formula  case  functional  remark  harmonic frequency [1/cm]  vibrational wavenumber in the harmonic approximation with hydrogen exchanged for deuterium [1/cm]
adsorbate-free Si(001)-(2x1)  band of the twist of SiH2 bonded to Cl and Si (one mode per cell) at the reacting site after the step SiH3Cl(g) → SiH2Cl* + H* (at the two atoms of one dimer (bare Si and bare Si)), computational cell 2.4 nm² in area  r2SCAN+rVV10  the product may have lower forms  681  491